Calculated properties

| Compound | Symmetry | System | Functional | Remark | Result |
|---|---|---|---|---|---|
| Cd2 Sr1 Te4 Y1 | Imma | Imma-ordered, unlike-pair fraction 62% | MACE-MPA-0 (machine-learned potential) | - | polycrystalline transverse sound velocity 1.639 km/s; θD from elastic constants 172.1 K |
| Ag | Im-3m | at 5 GPa | rSCAN | - | D(E) averaged from about 0.2 eV below to about 0.2 eV above EF 0.266 states/eV per atom; average Fermi velocity 14.45 10⁵ m/s |
| Ta1 V1 W6 | Cmmm | - | TM | doubtful | D(E) averaged from about 0.2 eV below to about 0.2 eV above EF 0.324 states/eV per atom |
| Nb8Tl | I4/mmm | - | DFT-r2SCAN | - | B0 164 GPa |